With DFT (r2SCAN), we obtain for monoclinic Tl₂RhF₈ (space group C2/m, monoclinic) a d_NN(Rh–F) of 1.95 Å and a d_NN(Tl–F) of 2.23 Å.
Calculations on cubic Na₃AsSe₄ (space group I4̄3m, cubic) with r2SCAN+rVV10 yield a d_NN(As–Se) of 2.34 Å and a d_NN(Na–Se) of 2.99 Å.
With DFT (r2SCAN), we obtain for orthorhombic Y₂Ru₃Ge₅ (space group Ibam, orthorhombic) a d_NN(Ru–Ge) of 2.40 Å and a d_NN(Y–Ge) of 2.97 Å.
With r2SCAN+rVV10, we obtain for monoclinic Cu₃O₂(AsF₆) (space group C2/m, monoclinic) a d_NN(As–F) of 1.74 Å and a d_NN(Cu–O) of 1.76 Å.
With DFT (r2SCAN), we obtain for trigonal BiScMoO₆ (space group P3̄1c, trigonal) a d_NN(Mo–O) of 1.92 Å, a d_NN(Sc–O) of 2.09 Å and a d_NN(Bi–O) of 2.37 Å.
With r2SCAN+rVV10, we obtain for monoclinic C₂H₈Cl₅Hg₂N (space group P2₁/c, monoclinic) a d_NN(N–H) of 1.03 Å, a d_NN(H–C) of 1.08 Å, a d_NN(H–Cl) of 2.21 Å and a d_NN(Hg–Cl) of 2.39 Å.
With DFT (r2SCAN), we obtain for orthorhombic Rh₅PdPt₆ (space group Immm, orthorhombic) a minimum Rh–Rh interatomic distance of 2.71 Å, a d_NN(Rh–Pt) of 2.72 Å and a d_NN(Rh–Pd) of 2.76 Å.
With r2SCAN+U, we obtain for cubic Cs₂LiCeI₆ (space group Fm3̄m, cubic) a d_NN(Li–I) of 2.98 Å, a d_NN(Ce–I) of 3.12 Å and a d_NN(Cs–I) of 4.31 Å.